{"compound": "LiNbO3-type lithium tantalate", "system": "substitutional indium impurity at the tantalum site (InTa)", "method": "DD-RSH-CAM", "distance from the In atom to its nearest neighbour, O (charge +2) [Å]": 2.02, "displacement of the In atom from the lattice site (charge +2) [Å]": 0.30}